First-principles data

Compound; Symmetry; System; Method; Result; expt.
α-O5V2; Pmmn, No. 59; under +0.75% shear between [010] and [100]; r²SCAN+D3(BJ)-ATM; "lowest zone-center optical phonon frequency (negative if imaginary) 65.10 cm-1; ⟨ε∞⟩ 5.134; zero-frequency electronic refractive index (directional average) 2.266"; unstrained O5V2 (Pmmn): electronic permittivity 4, refractive index 2.42
AlCdN3Si; P21, No. 4; -; PET-MAD-S 1.6 (machine-learned potential); lowest zone-center optical phonon frequency (negative if imaginary) 112.0 cm-1; -
Na2Ge2O5; C2/m; on the lattice of Na2Ti2O5; PBEsol; lowest zone-center optical phonon frequency (negative if imaginary) -86.64 cm-1; -
BF2; P21/c, No. 14; -; HSE06+D3; lowest zone-center optical phonon frequency (negative if imaginary) 45.62 cm-1; -